Computed values

| Formula | Functional | log10 of the number of islands per cm² | Bare area fraction of the seed at θ = 1 ML [%] |
|---|---|---|---|
| Ag-on-Ag(100) growth (substrate temperature 412 K, deposition rate 100 ML/s) | PBE barriers and bonds in kinetic Monte Carlo | 12.62 | 6.73 |
| Au deposited on strained Pd(100) (ε = +2%) at 365 K with a flux of 0.2 ML/s | PBE barriers and bonds in kinetic Monte Carlo | 12.67 | 2.53 |
| Rh-on-Rh(100) growth (substrate temperature 490 K, deposition rate 0.003 ML/s) | PBE barriers and bonds in kinetic Monte Carlo | 12.51 | 14.2 |
| Pd/Rh(100) system at a growth temperature of 410 K and a deposition flux of 0.2 monolayers/s | PBE barriers and bonds in kinetic Monte Carlo | 12.70 | 18.3 |
| Ag/Pd(100) system at a growth temperature of 285 K and a deposition flux of 0.5 monolayers/s | PBE barriers and bonds in kinetic Monte Carlo | 12.83 | 13.2 |
| Al/Al(100) (ε = −2%, T = 240 K, F = 0.5 ML/s) | PBE barriers and bonds in kinetic Monte Carlo | 13.39 | 12.8 |
| Pd/Pd(100) (ε = +2%, T = 540 K, F = 0.3 ML/s) | PBE barriers and bonds in kinetic Monte Carlo | 12.03 | 3.27 |